Simulation summary

Compound	Space group	Method	Result
La3Cu2Sn2	Immm, No. 71	r2SCAN	elastic modulus c11 82.5 GPa; elastic modulus c12 33.0 GPa; elastic modulus c13 51.2 GPa; elastic modulus c22 110 GPa; elastic modulus c23 46.9 GPa; elastic modulus c33 98.0 GPa
Cu2ZnGa	Pmmn, No. 59	r2SCAN	optical reflectivity R at 450 nm 63 %; optical reflectivity R at 550 nm 57 %; optical reflectivity R at 633 nm 45 %; optical reflectivity R at 650 nm 43 %